compound	case	functional	result
the third transition state in the aqueous cleavage of the Si-O bond of SiF3-OGe(OH)3 (a cluster model of SiGe's oxide) by water (helped by H3PO4)	3 further explicit waters, etchant at 1 mol/L, associative path; at this point: Si-O breaks and H transfer	B3LYP-D4/C-PCM	Si–O distance to the leaving group 1.639 Å; magnitude of the imaginary frequency ν‡ 53 1/cm
first intermediate in the aqueous cleavage of the Si-O bond of Si(OSiH3)2F-OSiH3 (a cluster model of SiO2) by water	3 further explicit waters, in pure water, associative path; at this point: adduct	B3LYP-D4/C-PCM	Si–O distance to the leaving group 1.650 Å